Simulation summary

PBEsol predicts that Sc3Pb2 [R-3m] has a bulk modulus of 55 GPa. HSE06 predicts that Au7Co [Fm-3m] (remark: not the ground state) has a bulk modulus of 145 GPa. PBEsol gives Mo5Al [Cmmm] a bulk modulus of 244 GPa. MACE-MPA-0 (machine-learned potential) gives ZrWMo2 [Fm-3m] a bulk modulus of 263 GPa.